Computed values

Compound	Space group	System	Theory	Result	measured
SbTaSe4	Cm	-	PBE+D3(BJ)	cell parameter a 12.52 Å; cell length b 3.553 Å; length of lattice vector c 6.617 Å; D_calc 7.106 g/cm^3; ⟨d_NN⟩ 2.613 Å; lattice parameter β (conventional cell) 100.8 °	-
B2NP	R3m	-	r2SCAN meta-GGA	cell parameter a 2.908 Å; length of lattice vector c 14.42 Å	-
AgAl4	P-6m2	Ga_Al defect (site 3 of 5), 1 in 32	GGA-PBEsol	cell parameter a 2.882 Å; length of lattice vector c 22.74 Å; average distance from the dopant site to its 12 nearest neighbors 2.863 Å; change in average atomic volume 0.150 %	-
ordered MoS1.5Se0.5	P-6m2	-	PBE+D3(BJ)	cell parameter a 3.179 Å; length of lattice vector c 24.47 Å	-
SnF2	Fm-3m	-	GGA-PBEsol	cell parameter a 5.796 Å; D_calc 5.345 g/cm^3; ⟨d_NN⟩ 2.510 Å; min. internuclear distance 2.510 Å	SnF2 (monoclinic, C2/c): density = 4.8749 g/cm³ (single crystal, 293 K, buoyancy)
AgTaS3	Cmcm	P_S defect (4-fold site), 16.7% P	GGA-PBE	cell parameter a 3.324 Å; cell length b 14.59 Å; length of lattice vector c 7.728 Å; average distance from the dopant site to its 4 nearest neighbors 2.521 Å; change in average atomic volume -0.798 %	-
YScInN3	I4mm	-	GGA-PBEsol	cell parameter a 3.304 Å; length of lattice vector c 14.01 Å; D_calc 6.311 g/cm^3; ⟨d_NN⟩ 2.251 Å; min. internuclear distance 2.207 Å	-
Mg2CdZnO4	P4mm	-	GGA-PBEsol	cell parameter a 3.107 Å; length of lattice vector c 8.784 Å; D_calc 5.688 g/cm^3; ⟨d_NN⟩ 2.095 Å; min. internuclear distance 2.030 Å	-
BiTaSe4	P-6m2	Mg_Bi defect, under -1.5% of biaxial strain in the (0001) plane, 1 in 4	PBE+D3(BJ)	cell parameter a 3.503 Å; length of lattice vector c 13.25 Å; average distance from the dopant site to its 6 nearest neighbors 2.656 Å; change in average atomic volume -0.344 %	-
InGaO3	R-3	Cl_O defect, 1 in 24	GGA-PBE	cell parameter a 5.378 Å; length of lattice vector c 14.55 Å; average distance from the dopant site to its 4 nearest neighbors 2.463 Å; change in average atomic volume 4.137 %	-
ordered Y3Sc0.5Ga0.5N4	C2/m	O_N defect (site 3 of 4), 12.5% O	r2SCAN meta-GGA	cell parameter a 22.21 Å; cell length b 3.428 Å; length of lattice vector c 5.817 Å; average distance from the dopant site to its 6 nearest neighbors 2.535 Å; change in average atomic volume 1.541 %	-
MgVAs2	P63/mmc	Ga_Mg defect, 1 in 8	GGA-PBE	cell parameter a 3.523 Å; length of lattice vector c 13.55 Å; average distance from the dopant site to its 6 nearest neighbors 2.743 Å; change in average atomic volume -0.179 %	-